Ga1 In1 Mn4 O7 (P6_3/mmc) by PBE+U => net magnetic moment μ 0.00 Bohr magnetons per atom
Zn2PbP2 (P-4m2) by PET-MAD-S 1.6 (machine-learned potential) (remark: without LO-TO splitting) => highest Γ-point phonon frequency 260 1/cm
As1 Sb1 Zn3 (Pm-3m) by AM05 => average volume per atom 21.7 A^3/atom
Mn1 O3 Zr1 (R-3) by SevenNet-0 (machine-learned potential) => average volume per atom 12.8 A^3/atom
N3 Nb1 Ti2 (I4/mmm), biaxially strained by +2.25% in the (001) plane by DFT-LDA => average volume per atom 9.9 A^3/atom
As1 Cs2 I6 Li1 (P4/mmm), biaxially strained by +1% in the (001) plane by DFT (PBEsol) => strain perpendicular to the (001) plane -0.771 %
Al2 B3 Sb5 (I-4m2) by DFT (PBE) => average volume per atom 22.8 A^3/atom
Sc6GaAlC2 (P4/mmm) by DFT (PBEsol) => average volume per atom 17.6 A^3/atom
Ti6CN5 (P2/m) by DFT-LDA (remark: doubtful: it includes the strain energy of another functional's geometry) => formation energy per atom -2.23 eV per atom
Al2 As3 Ga1 (I-4m2), biaxially strained by +3% in the (110) plane by SevenNet-l3i5 (machine-learned potential) => E_strain 11.42 meV/atom, mean in-plane normal stress in the tension-positive convention 2.563 GPa
WMoN2 (R3), +1.2% biaxial strain in the (11-20) plane by DFT (PBEsol) => c-axis length 17.27 Å, crystal density 12.78 g/cm3, mean distance to the closest neighbouring atom 2.170 Å, smallest first-neighbour distance of tungsten 2.162 Å, distance from W to its farthest first-shell neighbor 2.180 Å, strain perpendicular to the (11-20) plane -0.906 %
Hf3 N4 Zr1 (Pm-3m) by DFT (PBEsol) => compression modulus 282 GPa